Q: What does r2SCAN+U give for Nb18Ti5MnO36 (space group P3)?
A: The density is 5.34 g/cm³ and the energy above competing phases is 26 meV/atom.

Q: What does TDDFT on the F centre (PBE0, in an embedded cluster) give for Na2BrCl (space group R-3m)?
A: The mean energy of the F centre's absorption band by TDDFT is 2.90 eV, the photon energy of the lowest part of the F centre's band by TDDFT is 2.686 eV and the splitting of the F centre's band by TDDFT is 0.33 eV.

Q: What does r2SCAN give for Co2Fe15Sm2 (space group Cm)?
A: The mean energy of a set of vacancies is 2.13 eV.

Task: estimate the r2SCAN result for He in an interstitial position in Pd4Ge (space group P-1).
Answer: binding energy of one added He atom -2.72 eV, volume that one added He atom takes up 14.6 Å³ and change of the cell's net moment with one He atom added 0.00 μB

Task: estimate the r2SCAN result for Sn2Cu2Ca (space group P4/nmm).
Answer: density 6.41 g/cm³, energy above competing phases 33 meV/atom, cohesive energy 3.59 eV/atom and states at Fermi level 0.35 per eV per atom

Task: estimate the r2SCAN result for Al in an interstitial position in Ta2Zr3C5 (space group R-3m).
Answer: binding energy of one added Al atom -5.96 eV, voltage for one added Al atom -1.99 V, volume that one added Al atom takes up 19.9 Å³ and change of the cell's net moment with one Al atom added 0.00 μB

Task: estimate the r2SCAN result for ZnY2Si3 (space group Fddd).
Answer: density 4.78 g/cm³, energy above competing phases 21 meV/atom, cohesive energy 4.65 eV/atom and states at Fermi level 0.21 per eV per atom

Q: What does r2SCAN give for InRhSc2 (space group P4/mmm)?
A: The volume is 19.6 Å³ per atom.

Task: estimate the r2SCAN+U result for Ni8InSn8O48B15 (space group R3) (remark: the magnetic order is undecided).
Answer: largest atomic moment 1.74 μB, magnetisation 0.00 T and lead of parallel spins over the best other order 0.0 meV per magnetic atom

Task: estimate the r2SCAN result for the (110) face of GaIrFe2 (space group F-43m).
Answer: surface energy 1.94 J/m²

Task: estimate the DD-RSH-CAM with spin-orbit coupling result for Y2Si3O3N4 (space group P2_1).
Answer: calculated excess of the least direct gap over the band gap by DD-RSH-CAM 0.53 eV

Q: What does r2SCAN+rVV10 give for the (102) surface of ThTaGe2 (space group Pnma)?
A: The surface energy is 1.63 J/m².

Task: estimate the the study of adsorption in HSE06 (starting from r2SCAN+rVV10's structures) result for the (010) surface of InI (space group Cmcm).
Answer: adsorption energy of CO by HSE06 0.003 eV

Task: estimate the r2SCAN+rVV10 result for Sc5SbTe4 (space group R-3m).
Answer: formation energy -1.32 eV per atom

Q: What does r2SCAN give for the (100) face of Nb8AgLi3O22 (space group P1)?
A: The surface energy is 0.85 J/m².

Task: estimate the r2SCAN result for Ni2MnGa (space group Fm-3m).
Answer: root-mean-square Fermi velocity 4.94 10⁵ m/s, plasma frequency along a 6.73 eV, plasma frequency along b 6.73 eV and plasma frequency along c 6.73 eV

Q: What does HSE06 give for V3Si2O8 (space group P2_1/c)?
A: The calculated least direct gap is 0.65 eV.

Q: What does r2SCAN give for Au2Sr5O8 (space group I4/mmm)?
A: The bulk modulus is 102 GPa.

Q: What does r2SCAN give for Ti3Ge (space group I-4)?
A: The energy of the cheapest swap of two unlike atoms is 2.16 eV.

Q: What does r2SCAN+rVV10 give for potassium calcium carbonate fluoride (space group P-6m2)?
A: The formation energy is -2.66 eV per atom.

Task: estimate the r2SCAN+rVV10 result for Ba2PdAl (space group R3m).
Answer: shear modulus 3 GPa and Young's modulus 7 GPa

Q: What does HSE06 give for SrGa2Se4O12 (space group P-1) (no spin)?
A: The volume is 13.9 Å³ per atom.

Q: What does r2SCAN give for Sc3Se (space group Pnma)?
A: The bulk modulus is 67 GPa.

Q: What does r2SCAN give for PbZr4C3 (space group R-3m)?
A: The formation energy is -0.90 eV per atom.

Q: What does r2SCAN+rVV10 give for Nb2SrO4 (space group Pbcm)?
A: The density is 6.02 g/cm³, the energy above competing phases is -23 meV/atom and the cohesive energy is 6.78 eV/atom.

Q: What does r2SCAN give for AgNa3Se2 (space group Ibam)?
A: The density is 3.56 g/cm³, the energy above competing phases is 8 meV/atom and the cohesive energy is 2.86 eV/atom.

Q: What does r2SCAN give for Ti4Ta2C5 (space group C2/m)?
A: The volume is 11.4 Å³ per atom.

Task: estimate the r2SCAN+rVV10 result for ScCuSeS (space group P3m1).
Answer: net magnetic moment 0.00 μB per atom

Task: estimate the r2SCAN+rVV10 result for the (114) face of ZnCuAgGeTe4 (space group I-4).
Answer: surface energy 0.53 J/m²

Q: What does r2SCAN+rVV10 give for TaSc4N5 (space group Immm)?
A: The density is 6.51 g/cm³, the energy above competing phases is 36 meV/atom, the cohesive energy is 7.01 eV/atom and the states at Fermi level is 0.17 per eV per atom.

Q: What does r2SCAN+rVV10 give for orthorhombic lanthanum indate?
A: The density is 7.19 g/cm³, the energy above competing phases is -39 meV/atom and the cohesive energy is 5.95 eV/atom.

Task: estimate the r2SCAN result for GaZnKF6 (space group P312).
Answer: elongation of the equilibrium shape 1, flatness of the equilibrium shape 1.4, share of the equilibrium shape on its main form of face 47 %, mean surface energy of the equilibrium shape 0.42 J/m², formation energy of a 5 nm particle -2.829 eV per atom and sphericity of the equilibrium shape 0.93